formula	symmetry	case	theory	energy relative to the Cmcm structure [meV/atom]
YGe	#194	from an initial WZ structure	PET-OMAD-S (machine-learned potential)	672.7
IrSn	#221	-	RPA@r2SCAN	321.4